{"formula": "D022 VNi3", "sg": "I4/mmm", "xc": "PBEsol+DMFT at 600 K with a fixed double counting, paramagnetic", "paramagnet's gap by DMFT [eV]": 0.0, "mass enhancement by DMFT": 1.4, "electronic heat capacity coefficient γ by DMFT, per formula unit [mJ/(mol K²)]": 7.3, "largest instantaneous local moment along one axis by DMFT [μB]": 1.89, "paramagnet's largest lasting local moment along one axis by DMFT [μB]": 0.2}
{"formula": "Mg2NiRh4PtB2", "sg": "P4/mbm", "case": "double counting: fixed, kelvin: 600", "xc": "PBEsol+DMFT at 600 K with a fixed double counting, paramagnetic", "paramagnet's gap by DMFT [eV]": 0.0, "mass enhancement by DMFT": 2.6, "electronic heat capacity coefficient γ by DMFT, per formula unit [mJ/(mol K²)]": 50.1, "paramagnet's largest lasting local moment along one axis by DMFT [μB]": 0.7, "largest instantaneous local moment along one axis by DMFT [μB]": 1.17}
{"formula": "CrFeAlB2", "sg": "Cmcm", "case": "double counting: fixed, kelvin: 600", "xc": "PBEsol+DMFT at 600 K with a fixed double counting, paramagnetic", "paramagnet's gap by DMFT [eV]": 0.0, "mass enhancement by DMFT": 1.9, "electronic heat capacity coefficient γ by DMFT, per formula unit [mJ/(mol K²)]": 27.6, "paramagnet's largest lasting local moment along one axis by DMFT [μB]": 0.7, "largest instantaneous local moment along one axis by DMFT [μB]": 1.87}
{"formula": "ZrTiFe2Sb2", "sg": "P-4m2", "case": "double counting: fixed, kelvin: 600", "xc": "PBEsol+DMFT at 600 K with a fixed double counting, paramagnetic", "paramagnet's gap by DMFT [eV]": 0.0, "mass enhancement by DMFT": 2.2, "electronic heat capacity coefficient γ by DMFT, per formula unit [mJ/(mol K²)]": 66.4, "paramagnet's largest lasting local moment along one axis by DMFT [μB]": 1.0, "largest instantaneous local moment along one axis by DMFT [μB]": 1.88}